Relaxed structures from a DFT study of the reaction AlH3(N(CH3)3)* → AlH2(N(CH3)3)* + H* on Al-terminated Al3Ta(110) precovered with 3.6 N(CH3)2 per nm²

They can include metastable forms and reference structures, such as a clean host or a free molecule. Learned potentials proposed many of the starting structures, and made any amorphous part.

A slab (Al66C10H30N5Ta18), relaxed in rev-vdW-DF2 with the first 48 atoms held:
129
Lattice="10.8783 0 0 -2.7196 12.8247 0 0 0 27.5" pbc="T T F"
Al 1.36 2.138 6
Al 4.079 2.138 6
Al 6.799 2.138 6
Al 9.518 2.138 6
Al -1.36 6.412 6
Al 1.36 6.412 6
Al 4.079 6.412 6
Al 6.799 6.412 6
Al -1.36 10.687 6
Al 1.36 10.687 6
Al 4.079 10.687 6
Al 6.799 10.687 6
Al 0 0 7.36
Ta 2.72 0 7.36
Al 5.439 0 7.36
Ta 8.159 0 7.36
Ta 0 4.275 7.36
Al 2.72 4.275 7.36
Ta 5.439 4.275 7.36
Al 8.159 4.275 7.36
Al 0 8.55 7.36
Ta 2.72 8.55 7.36
Al 5.439 8.55 7.36
Ta 8.159 8.55 7.36
Al 1.36 2.138 8.72
Al 4.079 2.138 8.72
Al 6.799 2.138 8.72
Al 9.518 2.138 8.72
Al -1.36 6.412 8.72
Al 1.36 6.412 8.72
Al 4.079 6.412 8.72
Al 6.799 6.412 8.72
Al -1.36 10.687 8.72
Al 1.36 10.687 8.72
Al 4.079 10.687 8.72
Al 6.799 10.687 8.72
Ta 0 0 10.079
Al 2.72 0 10.079
Ta 5.439 0 10.079
Al 8.159 0 10.079
Al 0 4.275 10.079
Ta 2.72 4.275 10.079
Al 5.439 4.275 10.079
Ta 8.159 4.275 10.079
Ta 0 8.55 10.079
Al 2.72 8.55 10.079
Ta 5.439 8.55 10.079
Al 8.159 8.55 10.079
Al 1.364 2.144 11.447
Al 4.077 2.137 11.438
Al 6.802 2.149 11.432
Al 9.515 2.154 11.446
Al 1.355 6.412 11.378
Al 4.083 6.416 11.402
Al 6.803 6.419 11.383
Al -1.371 10.691 11.422
Al 4.078 10.69 11.395
Al 6.806 10.693 11.431
Al -1.344 6.414 11.488
Al 1.354 10.684 11.476
Ta 8.146 8.518 12.739
Ta -0.017 12.801 12.732
Ta 5.427 12.81 12.726
Ta 0.016 4.272 12.78
Ta 5.442 4.28 12.765
Ta 2.728 8.531 12.77
Al 10.864 0.055 12.942
Al 2.733 4.268 12.889
Al 8.171 4.3 12.924
Al -0.021 8.583 13.049
Al 5.453 8.562 12.994
Al 2.693 12.795 13.082
Al 1.371 6.402 13.967
Al 4.089 6.417 14.032
Al 6.787 6.426 13.985
Al 4.094 10.673 14.003
Al 6.775 2.153 14.13
Al 6.79 10.717 14.13
Al -1.387 10.752 14.124
Al 1.372 2.177 14.187
Al 4.076 2.16 14.157
Al 9.481 2.163 14.207
Al 1.349 10.691 14.303
Al -1.346 6.393 14.382
N 8.143 10.854 15.616
N 8.061 2.236 15.661
N 2.756 2.352 15.662
H 2.724 4.474 15.778
H 8.216 8.757 15.828
H 10.844 0.133 15.92
H 8.144 4.341 15.882
H 7.991 0.133 15.972
H 2.8 0.264 16.081
N -1.309 6.334 16.248
N 1.334 10.576 16.168
H 0.675 5.623 16.346
H 0.346 8.711 16.257
C 2.792 3.602 16.443
H 2.449 12.344 16.428
C 7.991 3.446 16.495
C 8.151 9.646 16.466
C 8.149 12.025 16.505
C 7.928 1.065 16.552
C 2.815 1.224 16.617
H 7.559 6.893 16.613
C 1.066 9.316 16.832
C 2.252 11.387 16.937
H 7.008 3.518 16.998
H 3.736 3.678 17.013
C -0.166 5.876 17.01
H 1.985 8.7 16.969
H 6.953 1.09 17.075
H 7.228 9.586 17.073
H -1.859 9.66 17.147
H 3.24 10.885 17.089
H -1.819 12.021 17.129
H 3.741 1.281 17.218
H 1.949 3.637 17.155
C 8.475 6.606 17.156
H 7.273 12.003 17.175
H 8.723 1.074 17.318
H 1.959 1.267 17.313
H 8.776 3.422 17.271
H -0.398 4.965 17.604
H 0.188 6.647 17.727
H 8.225 5.717 17.771
H 0.637 9.483 17.843
H 8.72 7.417 17.872
H 1.854 11.611 17.949
